Calculated properties

compound & symmetry & method & result \\
\hline
YScV2O8 & I-4, #82 & LDA+U & calculated energy band gap 2.53 eV \\
Na2LiWO3F3 & R3 & DFT-PBEsol & bulk modulus 50 GPa \\
Hf5ZrC2 & C2/m & DFT-PBEsol & D(E) averaged from about 0.4 eV below to about 0.4 eV above EF 0.793 states/eV per atom; VRH shear modulus G 42.65 GPa; polycrystalline Young's modulus (Hill) 116.0 GPa; maximum phonon frequency at Γ (simulation cell) 608.8 cm^-1; ΔE_mix vs. Immm Zr3C and Immm Hf3C 5.026 meV per atom; Hill-averaged Poisson ratio 0.360 \\
rhombohedral potassium niobium oxide & R3m, #160 & DFT-HSE06 & calculated energy band gap 3.66 eV \\
HfTi2S6 & C2/m, #12 & HSE06+D3(BJ) & mean atomic volume 19.1 Å3/atom \\
Ca2Pt3Cu & R-3m, #166 & DFT-r2SCAN & mean atomic volume 18.0 Å3/atom \\
Nb2W3Al & R-3m & DFT-HSE06 & mean atomic volume 16.8 Å3/atom \\
MnRu2As & Fm-3m, #225 & r²SCAN+rVV10 & enthalpy of formation -0.25 eV/atom \\